{"compound": "PtGe2", "space_group": "Pnnm", "system": "(010) surface, 12.4 Å film", "method": "optB86b-vdW", "calculated energy band gap [eV]": 0.00, "measured": "bulk PtGe2 (Pnnm): band gap = 0 eV (metallic, no gap)"}
{"compound": "TiNbFe4", "space_group": "P63mc", "method": "rSCAN", "remark": "doubtful", "net magnetization [μ_B/atom]": 1.00}
{"compound": "PtSeTe", "space_group": "P3m1", "method": "LDA", "density of states within about 0.4 eV of the Fermi energy [states/eV per atom]": 0.336}
{"compound": "PtCu5 (100) surface", "space_group": "C2/m", "system": "10.5 Å film", "method": "r²SCAN", "mean nearest-neighbour distance [Å]": 2.485, "film thickness measured between the outermost atomic centers [Å]": 8.630, "shortest interatomic distance d_min [Å]": 2.427}
{"compound": "Li2TaNbO6", "space_group": "R3", "system": "neutral Li_Ta, 40-atom cell, from the pure elements", "method": "r²SCAN", "defect formation enthalpy ΔHf [eV]": 13.26}
{"compound": "ordered MoS1.5Se0.5", "space_group": "Cm", "system": "2D sheet, 1 layer", "method": "r2SCAN+D3(BJ)", "cleaving energy [J m⁻²]": 0.44}
{"compound": "TiWSi4", "space_group": "F222", "system": "neutral v_Ti, 36-atom cell, from the pure elements", "method": "PET-OMAD-S (machine-learned potential)", "defect formation enthalpy ΔHf [eV]": 3.27}
{"compound": "MgCd2Zn3O6", "space_group": "Cm", "method": "SevenNet-l3i5 (machine-learned potential)", "K0 [GPa]": 113}
{"compound": "TiIrO4 (010) surface", "space_group": "Cmmm", "system": "6.5 Å film", "method": "RPBE", "remark": "doubtful: it includes the strain energy of another functional's geometry", "surface energy γ [J m⁻²]": 0.56}
{"compound": "Nb6BiSb", "space_group": "Pm-3", "method": "AM05", "calculated energy band gap [eV]": 0.00}
{"compound": "Sb2Se2Te", "space_group": "R-3m", "system": "2D sheet, 2 layers", "method": "PBEsol+D3(BJ)", "calculated energy band gap [eV]": 0.50}
{"compound": "titanium monosulfide (10-10) surface", "space_group": "P63/mmc", "system": "5.6 Å film", "method": "PBEsol", "vacuum work function [eV]": 3.94}
{"compound": "monoclinic KO3Cl (010) surface", "system": "11.2 Å film", "method": "r²SCAN", "EA [eV]": 1.26}
{"compound": "GeGa2Te4", "space_group": "R3m", "system": "2D sheet, 1 layer", "method": "vdW-DF-C09", "density of states within about 0.2 eV of the Fermi energy [states/eV per atom]": 0.251}
{"compound": "BaSrPI", "space_group": "R3m", "system": "neutral Sr_Ba, 28-atom cell", "method": "PBEsol", "mean radial shift ⟨Δr⟩ of the defect's first neighbours (negative if inward) [Å]": -0.039, "largest displacement of a host atom [Å]": 0.106}
{"compound": "GeSb2Se4 (10-11) surface", "space_group": "R-3m", "system": "10.6 Å film", "method": "PBE", "surface energy γ [J m⁻²]": 0.05}